First-principles data

Crystal, Symmetry, System, Functional, Remark, Electron band mass [m_e], lab value
GaAlB2N4, "Amm2, No. 38", +1% strain applied along the [100] axis, vdW-DF-cx, doubtful, 0.49, -
AlTaO4, "C2/m, No. 12", -1.5% strain applied along the [010] axis, PBEsol, doubtful, 1.24, -
CdGe2I6, "P-3m1, No. 164", biaxially strained by +3% in the (0001) plane, GLLB-SC, doubtful, 0.35, -
Hf3TiO8, "C222, No. 21", -, LAK, doubtful, 1.15, -
Na2TiMoO6, "R3, No. 146", "+3% equibiaxial strain in (0001), other strain components zero", rev-vdW-DF2, -, 1.56, -
TiSi3Ge4, "P-43m, No. 215", -, PBE, -, 0.45, -
ScAlO3, R3c, -, LDA, doubtful, 2.69, -
GaZnInO4, "R3m, No. 160", -, PBEsol, -, 0.19, GaZnInO4 (amorphous): electron mass 0.34 m_e